First-principles data

| Crystal | Symmetry | Case | Method | Remark | Result |
|---|---|---|---|---|---|
| alpha-quartz germanium dioxide | P3₁21, no. 152 | Ru_{Ge} defect | DFT-r2SCAN | - | distance from the Ru atom to its nearest neighbour, O (charge -1) 1.94 Å; displacement of the Ru atom from the lattice site (charge -1) 0.66 Å; distance from the Ru atom to its nearest neighbour, O (charge -2) 1.83 Å; displacement of the Ru atom from the lattice site (charge -2) 0.71 Å |
| monoclinic hafnium oxide | P2₁/c, no. 14 | Ru_{Hf} defect | DD-RSH-CAM | - | distance from the Ru atom to its nearest neighbour, O (charge +3) 1.89 Å; displacement of the Ru atom from the lattice site (charge +3) 0.15 Å; distance from the Ru atom to its nearest neighbour, O (charge +1) 1.85 Å; displacement of the Ru atom from the lattice site (charge +1) 0.25 Å; distance from the Ru atom to its nearest neighbour, O (charge 0) 1.92 Å; displacement of the Ru atom from the lattice site (charge 0) 0.22 Å |
| ferroelectric lithium niobate | - | Ru_{Li} defect | DD-RSH-CAM | this charge state isn't settled | distance from the Ru atom to its nearest neighbour, O (charge +1) 2.08 Å; displacement of the Ru atom from the lattice site (charge +1) 0.33 Å; distance from the Ru atom to its nearest neighbour, O (charge -1) 2.04 Å; displacement of the Ru atom from the lattice site (charge -1) 1.57 Å |
| YAG (Y3Al5O12) | Ia-3d | interstitial Ru | DD-RSH-CAM | - | distance from the Ru atom to its nearest neighbour, O (charge +6) 1.75 Å; distance from the Ru atom to its nearest neighbour, O (charge +5) 1.82 Å; distance from the Ru atom to its nearest neighbour, O (charge +4) 1.80 Å; distance from the Ru atom to its nearest neighbour, O (charge +3) 1.91 Å; distance from the Ru atom to its nearest neighbour, O (charge +2) 2.01 Å; distance from the Ru atom to its nearest neighbour, O (charge +1) 2.00 Å |
| cubic strontium titanate | - | Ru_{Ti} defect | DFT-r2SCAN | - | distance from the Ru atom to its nearest neighbour, O (charge -2) 2.02 Å; displacement of the Ru atom from the lattice site (charge -2) 0.00 Å |
| B-niobium pentoxide | C2/c, no. 15 | Ru_{Nb} defect | DFT-r2SCAN | - | distance from the Ru atom to its nearest neighbour, O (charge +3) 1.72 Å; displacement of the Ru atom from the lattice site (charge +3) 0.16 Å; distance from the Ru atom to its nearest neighbour, O (charge +2) 1.76 Å; displacement of the Ru atom from the lattice site (charge +2) 0.14 Å; distance from the Ru atom to its nearest neighbour, O (charge -1) 1.83 Å; displacement of the Ru atom from the lattice site (charge -1) 0.17 Å |
| rutile tin dioxide | - | Ruᵢ defect | DFT-HSE06 | this charge state isn't settled | distance from the Ru atom to its nearest neighbour, O (charge +4) 1.94 Å; distance from the Ru atom to its nearest neighbour, O (charge +3) 2.00 Å; distance from the Ru atom to its nearest neighbour, O (charge +2) 2.03 Å |
| rhombohedral ordered PbZr₀.₅Ti₀.₅O₃ | R3m, no. 160 | Ruᵢ defect | DFT-HSE06 | this charge state isn't settled | distance from the Ru atom to its nearest neighbour, O (charge +6) 1.87 Å; distance from the Ru atom to its nearest neighbour, O (charge +5) 1.90 Å; distance from the Ru atom to its nearest neighbour, O (charge +4) 1.90 Å; distance from the Ru atom to its nearest neighbour, O (charge +3) 2.03 Å; distance from the Ru atom to its nearest neighbour, O (charge +2) 2.10 Å; distance from the Ru atom to its nearest neighbour, O (charge +1) 2.12 Å |